InGaZnO4 in a low-density amorphous state at 5.53 g/cm³, O atom (bonded to 2 In and 1 Ga; 2.72 Å from the defect) at an O vacancy holding two H (charge 0; as two H on metals; the missing O was bonded to 4 In; nearest metals In at 2.1 Å, In at 2.3 Å, In at 2.3 Å, In at 2.5 Å and Zn at 3.5 Å) | r²SCAN (remark: such values missed their lab check; a learned potential made the glass; the structure isn't a minimum in HSE06) | ¹⁷O QCC (C_Q): 5.27 MHz | EFG asymmetry parameter η: 0.19